With HSE06, we obtain for Pd substituting for Ga in alpha-AgGaO2 (R-3m) (1 in 7) a theoretical HOMO-LUMO gap of 1.173 eV, a total spin magnetic moment of the cell of 1 μB and a largest local magnetic moment (spin contribution) of 0.577 μB. Calculations on Zn substituting for Si in Co3Si (I4/mcm) (1 in 8) with r²SCAN (remark: doubtful) yield an energy of substitution of 0.88 eV.